First-principles data

* orthorhombic CsAuTe [Pmma], (001) in-plane biaxial strain of -3.6%, no out-of-plane cell relaxation: mBJ calculated E_g 1.39 eV
* cubic ZrSi [Fm-3m]: PW91 (remark: without LO-TO splitting) highest optical phonon frequency at Γ 350 cm⁻¹
* hexagonal RuSi [P63/mmc], starting from the wurtzite structure: r²SCAN ΔE relative to P213 615.8 meV per atom
* triclinic Y6NiI10 [P-1], uniaxial strain ε = -0.75% along [001]: LDA calculated E_g 0.29 eV